First-principles data

* ordered Cd0.5Zn0.5S in P-4m2, No. 115, +1.6% uniaxial strain along [001]: MS1 V/N 23 Å^3/atom
* ordered HgAs0.25P1.75 in P1, No. 1: PET-OMat-S (machine-learned potential) E_f 0.1 eV atom⁻¹